Simulation summary

We ran r2SCAN ΔSCF on r2SCAN+rVV10 geometries on an Al atom (bonded to 3 Br, and to 3 O of the surface) of intact adsorbed AlBr3 on hydroxylated α-Al2O3(0001) (15.3 bridging OH/nm²) (θ = 0.73 nm⁻²) (remark: its lab check passed, but had no case like this; its calibration, in a metal, may not carry over) and found that its Al 2p3/2 core-level binding energy (CLBE, from the surface's pre-adsorption vacuum level, aligned to one measured peak) is 78.78 eV.